First-principles data

| Formula | Space group | System | Method | Remark | Result |
|---|---|---|---|---|---|
| chromium iron arsenide (CrFeAs) | No. 129 | (1 0 0) facet, thickness t = 8.9 Å | DFT (PBEsol) | doubtful | average nearest-neighbor distance 2.373 Å; slab thickness between the outermost nuclei 7.416 Å; shortest interatomic distance 2.355 Å |
| strontium zinc oxide (SrZnO₂) | No. 62 | (0 0 1) facet, thickness t = 16.9 Å | HSE06@PBE | - | electron affinity (EA) 3.02 eV |
| Hf₃Zr₃CN₅ | No. 10 | - | DFT (PBEsol) | - | near-Fermi-level density of states (DOS, window half-width ≈ 0.4 eV) 0.288 states/eV per atom |
| ordered WGe₀.₅Si₁.₅ | - | thin (010)-oriented layer, ~12 Å slab cut parallel to {110} of the tetragonal parent structure, with Hf occupying the outermost Ge sites | DFT (PBE) | - | average nearest-neighbor distance 2.569 Å; out-of-plane distance between the outermost atoms 10.21 Å; distance from a substituted site to the nearest host atom in the film 2.651 Å |
| B3 MgTe(1 1 0) | - | thickness t = 11.5 Å | DFT-LDA | doubtful: it includes the strain energy of another functional's geometry | surface energy σ 0.42 J/m2 |
| CsI | Fm-3m | neutral I vacancy, 32-atom cell | DFT (PBEsol) | - | total spin magnetic moment of the cell 0.999 Bohr magnetons; max. atomic spin moment m_s 0.009 Bohr magnetons |
| rocksalt TaC(0 0 1) | - | thickness t = 4.4 Å | revPBE | - | near-Fermi-level density of states (DOS, window half-width ≈ 0.2 eV) 0.355 states/eV per atom |
| cesium tin chloride (Cs₂SnCl₆) | No. 225 | (1 1 1) facet, thickness t = 5.8 Å | revPBE | doubtful: it includes the strain energy of another functional's geometry | surface energy σ -0.05 J/m2 |